Formula  Space group  Theory  Ga3Al2AsSb4–In3Al2AsSb4 mixing energy (Imm2 endmembers as reference) [meV/atom]
InGa2Al2AsSb4  No. 5  GGA-PBEsol  5.091